Computed values

At the HSE06 on r2SCAN geometries level, an In atom (bonded to 4 O; to 5 O without the defect; 2.65 Å from the defect) at an O vacancy (charge +2; the missing O was bonded to 2 In and 1 Ga; nearest metals In at 2.6 Å, In at 2.6 Å, Zn at 2.8 Å, In at 2.9 Å and Ga at 3.1 Å) in InGaZnO4 (amorphous, quench rate = 270 K/ps) (remark: such values missed their lab check, which had only other elements; a learned potential made the glass) shows a ¹¹⁵In C_Q of 559 MHz.